First-principles data

SrFe₂As₂ (space group I4/mmm, no. 139) | LDA (remark: doubtful: it includes the strain energy of another functional's geometry) | enthalpy of formation -0.66 eV per atom
CoCu (space group P2/m, no. 10), (001) face, d_slab = 22.3 Å | MEAM (force field) | γ_surf 1.37 J/m2
ilmenite NiTiO₃, (0001) face, d_slab = 18.1 Å | PBEsol | γ_surf 1.52 J/m2
SnPtS₂Se₂ (space group C2/m, no. 12) | rev-vdW-DF2 (remark: doubtful: the gap is so narrow that the bands may be inverted) | CBM effective mass 0.43 m_e